DFT results

Q: What does RPBE//r2SCAN+rVV10 give for the etch step (*O)SiF3 + CH2F2(g) → *OCH2F + SiF4(g) (CH2F2 breaking the last Si-O back bond; once the site has reacted with 2 HF) on hydroxylated α-cristobalite SiO2(101) (4.9 OH/nm², single silanols) (simulation cell of 1.63 nm²) (remark: not checked against measurements)?
A: The energy of adsorption before reaction (negative = favourable) is 0.02 eV, the energy of the separated products relative to the separated reactants is -0.18 eV, the ΔE on going from isolated reactants to isolated products at the preferred site among those tested is -0.29 eV, the ΔE_rxn from isolated reactants to adsorbed products (before desorption) is 0.08 eV and the desorption energy of the gas-phase product is -0.26 eV.

Task: estimate the HSE06-D3(BJ)//r2SCAN+rVV10 with a ωB97M-V cluster correction result for the etch step (*Si)GeH2Cl + HF(g) → *SiH + GeH2ClF(g) (HF breaking the last Ge-Si back bond) on Si(111), with one H on each top Si atom (1.15 nm² cell) (remark: not checked against measurements).
Answer: energy of adsorption before reaction (negative = favourable) -0.27 eV, energy of the separated products relative to the separated reactants 0.02 eV, ΔE_rxn from isolated reactants to adsorbed products (before desorption) -0.20 eV and desorption energy of the gas-phase product 0.23 eV